| formula | space group | case | theory | remark | result |
|---|---|---|---|---|---|
| SrCaH4 | Pmn21 | - | DFT-PBE | - | a 3.736 angstrom; cell length b 6.154 angstrom; lattice parameter c 7.049 angstrom |
| fcc copper | - | substitutional Co (Co_Cu), 1/27 substitution | DFT-PBEsol | doubtful: the cell may not be fully relaxed | a 3.553 angstrom; doped-site bond distance d_avg, averaged over the 12 nearest neighbours 2.501 angstrom; change in average atomic volume -0.498 % |
| MoGaAs | I4mm | Pb substituting for Mo, 20% Pb | DFT-PBEsol | - | a 3.408 angstrom; lattice parameter c 8.493 angstrom; doped-site bond distance d_avg, averaged over the 14 nearest neighbours 3.097 angstrom; change in average atomic volume 9.799 % |
| Zn3HgS2Te2 | Cm, #8 | Br substitutional on Te (Br_Te) (next to 1 Hg and 3 Zn), 12.5% Br doping | DFT-PBEsol | - | a 13.86 angstrom; cell length b 4.107 angstrom; lattice parameter c 7.122 angstrom; doped-site bond distance d_avg, averaged over the 4 nearest neighbours 2.739 angstrom; change in average atomic volume -0.042 % |